At the DD-RSH-CAM level, a La atom occupying a Cd lattice site (LaCd) in Mg3CdTe4 (magnesium cadmium telluride) in P-43m, cubic (alloy with an ordered atomic arrangement) (remark: this charge state isn't settled) shows a nearest-neighbour distance d_NN of La (neighbour: Te), charge +1 of 3.05 Å, an off-center distance of the La dopant, charge state +1 of 0.02 Å, a nearest-neighbour distance d_NN of La (neighbour: Te), charge 0 of 3.10 Å, an off-center distance of the La dopant, charge state 0 of 0.05 Å, a nearest-neighbour distance d_NN of La (neighbour: Te), charge -1 of 3.07 Å and an off-center distance of the La dopant, charge state -1 of 0.40 Å.